1. double perovskite LiO6ReSr2 (space group Fm-3m, no. 225): r²SCAN mean electron mass 0.97 electron masses